Formula	Space group	System	Method	γ_surf [J/m2]
tetragonal calcium carbide(110) surface	-	film 8.1 angstroms in thickness	r2SCAN	0.46
rutile germania(100) surface	P42/mnm	film 20.1 angstroms in thickness	LDA	1.34
ordered Sc0.5In0.5N(010) surface	C2/m	film 8.2 angstroms in thickness	MACE-MPA-0 (machine-learned potential)	1.90
Mo2C (dimolybdenum carbide)	Pbcn	(010) face, film 6.0 angstroms in thickness	PBEsol	3.40